Simulation summary

| compound | symmetry | functional | result |
|---|---|---|---|
| V2CrB2 | P4/mbm | r2SCAN | slope of ln(magnetic moment) vs. ln(volume) 13.4; K 261 GPa |
| FeNi4Pt3 | C2/m | r2SCAN | density of states at the Fermi level with spin-orbit coupling 0.73 per eV per atom; E_coh (SOC) 4.90 eV atom⁻¹ |